First-principles data

Crystal	Space group	Case	Theory	Result
elemental tantalum (Ta)	Im-3m, no. 229	uniaxial tension along [100] superimposed on a constant hydrostatic tensile stress of 2 GPa, other stress components relaxed, stress and strain relative to the hydrostatic state	r²SCAN	tensile Cauchy stress σ at a strain of 1% 1.31 GPa; tensile Cauchy stress σ at a strain of 2.5% 3.34 GPa; tensile Cauchy stress σ at a strain of 5% 6.53 GPa; tensile Cauchy stress σ at a strain of 7.5% 8.77 GPa; tensile Cauchy stress σ at a strain of 10% 10.7 GPa; tensile Cauchy stress σ at a strain of 12.5% 12.1 GPa
elemental silicon (Si)	Fd-3m, no. 227	ordered Ti-for-Si substitution (1 per 16 Si sites), neutral Si15Ti supercell, space group F-43m, uniaxial tension along [111], all other stress components relaxed	RPBE	tensile Cauchy stress σ at a strain of 15% 14.8 GPa; tensile Cauchy stress σ at a strain of 17.5% 15.5 GPa; tensile Cauchy stress σ at a strain of 20% 15.3 GPa; tensile Cauchy stress σ at a strain of 22.5% 12.9 GPa
trisilicon tetranitride (Si3N4)	P6_3/m, no. 176	beta-Si3N4 lattice, one-dimensional strain perpendicular to the (11-20) planes, laterally clamped	PBEsol	tensile Cauchy stress σ at a strain of 1.2% 4.86 GPa; tensile Cauchy stress σ at a strain of 3% 11.9 GPa; tensile Cauchy stress σ at a strain of 6% 23.0 GPa; tensile Cauchy stress σ at a strain of 9% 32.9 GPa; tensile Cauchy stress σ at a strain of 12% 41.4 GPa; tensile Cauchy stress σ at a strain of 15% 48.3 GPa
lithium metaniobate (LiNbO3)	R3c, no. 161	structure type LiNbO3, tensile axis ∥ [2-1-10], other σij = 0	PBEsol	tensile Cauchy stress σ at a strain of 8.5% 9.96 GPa; tensile Cauchy stress σ at a strain of 10% 9.68 GPa